Computed values

At the HSE06@PBE level, KAg₂I₃ (space group Cmcm) shows a computed lowest direct band-gap energy E_dir of 3.091 eV.

According to GFN1-xTB (tight binding), W₄Se₇Te (space group P3m1) has a volume per atom of 19 Å3/atom.

At the LDA+U level, marcasite-type FeSe₂ (space group Pnnm) (+2% biaxial strain in the (010) plane, other dimensions held) shows a lowest zone-centre optic mode frequency (negative when imaginary) of 141.7 cm-1.

At the r²SCAN level, Sr₃In (space group Fm3̄m) shows an electronic DOS in a window of about ±0.2 eV centered on the Fermi energy of 0.699 states/eV per atom and an average electron speed at the Fermi level of 3.960 10⁵ m/s.

At the GGA-PBEsol level, Sc₂CuGeN₄ (space group P6̄m2) shows a crystallographic density D_x of 4.865 g/cm³, a nearest-neighbor distance averaged over all atoms of 2.007 Å, a cell length a of 3.395 Å, a c-axis lattice parameter of 9.648 Å and a mean Ge-site bond distance (CN = 5) of 2.001 Å.

According to LDA, SnGe3Se4 (space group Pm) (remark: doubtful: it includes the strain energy of another functional's geometry) has an enthalpy of formation of -0.2 eV atom⁻¹.

At the GGA-PBE level, Lu5V2C7 (space group Cmmm) shows a cell length a of 7.855 Å, a unit-cell parameter b of 14.30 Å and a c-axis lattice parameter of 3.355 Å.

According to PET-OMat-S+D3(BJ) (machine-learned potential), V₂Sn₂S₇Se (space group P3m1) (+2% uniaxial strain along [11-20]) has a ΔE vs. the undeformed cell of 2.423 meV per atom and an applied uniaxial stress (σ > 0 for tension) of 1.852 GPa.

According to GGA-PBEsol, V2NbMoO8 (space group Pm) has an electronic DOS in a window of about ±0.4 eV centered on the Fermi energy of 0.528 states/eV per atom, a spin polarisation of the electronic states near the Fermi level of 45.28 % and a max. atomic spin moment m_s of 1.187 μ_B.

According to GGA-PBE, CoPt₂NiSi₄ (space group Pm) (+1.5% biaxial strain in the (001) plane, other dimensions held) has a nearest-neighbor distance averaged over all atoms of 2.343 Å, a distance from cobalt to the closest atom in its first coordination shell of 2.301 Å and a maximum first-shell Co–neighbour separation r_max of 2.863 Å.

At the AM05 level, murashkoite (FeP) shows a net magnetization of 0.0 μB/atom.

According to LDA, Nb2CN (space group P4/mmm) has an enthalpy of formation of -1.0 eV atom⁻¹.